compound & symmetry & functional & calculated bandgap [eV] \\
\hline
tetragonal SnCd$_{2}$GeAs$_{4}$ & No. 111 & DFT-PBEsol & 0.00 \\